We ran HSE06-D3//r²SCAN+rVV10 on SiH3(NMe2) adsorbed on dried amorphous SiO2, with strained, exposed Si and 1.4 free OH per nm² (associative (non-dissociative) adsorption at 0.69 nm⁻²) (remark: the same calculation in r2SCAN+rVV10 missed its lab check; one small patch, and a learned potential made the glass; the surface is metastable, as it has a lower form; at best metastable, as a reacted form is lower in r2SCAN+rVV10) and found that its energy of adsorption, negative when adsorption is favorable is -1.78 eV.
We ran r²SCAN-D4//ωB97X-D3(BJ) on the gas-phase dissociative ionization e⁻ + AlH2(NH3) → AlH2⁺ + NH3 + 2 e⁻ (remark: not checked against measurements) and found that its thermochemical onset at 0 K is 8.32 eV.
We ran ωB97M-V//ωB97X-D3(BJ) on the vapor-phase elimination of atomic F from SiF3 to give SiF2 (remark: not checked against measurements) and found that its bond dissociation energy (BDE) at 0 K is 4.27 eV.
When gaseous Os(OH) (name: hydroxoosmium) is calculated with B2GP-PLYP-D3(BJ)//ωB97X-D3(BJ) (remark: not checked against measurements; includes a large, rough spin-orbit shift), the vertical IP is 8.42 eV.
We ran DD-r²SCAN on substitutional Mn in carbon (C) (Fd3̄m) (lowest-energy configuration for each charge state) and found that its charge-state transition level (+1/0) referenced to the VBM is 1.61 eV, its d(E_T − E_V)/dp, +1/0 level is -1 meV/GPa and its pressure coefficient of E_C − ε(+1/0) is 6 meV/GPa.
We ran DFT (r2SCAN) on a Co_B center in zinc-blende boron phosphide (#216) and found that its number of unpaired electrons (q = +1) is 1 and its on-site magnetic moment of Co in the +1 charge state, integrated over the PAW sphere is 0.62 Bohr magnetons.
When the Sc/Si-terminated ScSi(010) surface with a layer of adsorbed NO (lattice parameters c < a < b) (surface cell area 1.16 nm²) is calculated with rev-vdW-DF2 (remark: the surface itself rearranges; lies above a mixture of thinner and denser layers in rev-vdW-DF2; the program warned about an electronic state), the Φ(θ = 5.2 nm⁻²) is 4.29 eV and the average QTAIM (Bader) charge per adsorbate at 5.2 nm⁻² is -2.00 e.
When the reaction Ga* + F* + CH4(g) → Ga(CH3)* + HF(g) at a top Ga atom (originally bonded to 5 F) on amorphous-phase GaF3 (1.39 nm² surface cell) is calculated with HSE06-D3(BJ)//r²SCAN+rVV10 (remark: not checked against measurements; one site of one small amorphous model), the reaction energy of the ligand's uptake is 0.29 eV.